Formula, Symmetry, Case, Theory, Remark, Principal ⁶⁹Ga hyperfine value (smallest in size) [MHz], Principal ⁶⁹Ga hyperfine value (middle in size) [MHz], Principal ⁶⁹Ga hyperfine value (largest in size) [MHz]
wurtzite GaN, P63mc, "Ru on Ga's site, charge -1, spin 2, about Cs symmetry, nucleus: Ga with 4 N at 1.90 to 1.97 Å, 3.16 Å from the atom with the most spin, mean of 2 alike", HSE06, the ground state is unsure; the isotropic part lacks core polarization, 6.68, 7.90, 9.34
β-Ga2O3, C2/m, "Ca on Ga's site next to In on Ga's site, charge +1, spin 1, on the Ga site with 6 O at a mean 2.00 Å and the Ga site with 6 O at a mean 2.00 Å, about C1 symmetry, nucleus: Ga with 4 O at 1.80 to 1.90 Å, 3.88 Å from the atom with the most spin", HSE06, the isotropic part lacks core polarization, -36.6, -38.9, -40.2